Calculated properties

Compound & Space group & Functional & Result \\
\hline
PdAu2Sb4 & C2/m & DFT (r2SCAN) & (ρλ)_max (worst transport axis) 20.0 ×10⁻¹⁶ Ω m² \\
CsKCoCl4 & P21/m & r2SCAN+U+rVV10 & magnetic moment per atom 0.00 μ_B/atom \\
Ti6SnSb & Amm2 & DFT (r2SCAN) & (ρλ)_max (worst transport axis) 36.0 ×10⁻¹⁶ Ω m² \\
Fe2Ni & P-3m1 & DFT (r2SCAN) & optical dielectric constant (real part, 633 nm) -7.3; ε″(633 nm) 21 \\